Computed values

CoPdSi$_{4}$ (R-3m) was studied in MACE-MPA-0 (machine-learned potential), where its E$_{f}$ equals -0.33 eV per atom.